Simulation summary

[DD-PBE0 on HSE06 geometries] cubic yttrium(III) oxide [Ia-3, No. 206], (Ge_Y + N_O) complex, charge +3, spin 1/2, on the Y site with 6 O at a mean 2.28 Å, about C1 symmetry, nucleus: Ge with 4 O at 1.85 to 1.94 Å and 1 N at 1.90 Å, part of the defect, 1.9 Å from the atom with the most spin: germanium-73 quadrupole coupling constant (QCC) = -11.0 MHz, N↑ − N↓ in the atom's Voronoi cell = -0.005 electrons
[HSE06] rutile germanium oxide [P42/mnm, No. 136], (V_O + V_O) complex, charge +1, spin 1/2, about C2h symmetry, nucleus: Ge with 4 O at 1.86 to 1.97 Å, with the most spin, mean of 2 alike: germanium-73 quadrupole coupling constant (QCC) = 57.7 MHz, EFG asymmetry parameter η = 0.50, N↑ − N↓ in the atom's Voronoi cell = 0.266 electrons, Ns↑ − Ns↓ in the atom's PAW sphere = 0.160 electrons, l = 1 component of the spin population in the atom's PAW sphere = 0.054 electrons, integrated d spin density inside the atomic PAW sphere = 0.005 electrons